DFT results

orthorhombic FePtRh in Cmcm / r2SCAN / cell volume per atom: 14.0 Å³/atom
Fr2NpO4 in I4/mmm / r2SCAN+U / cell volume per atom: 21.5 Å³/atom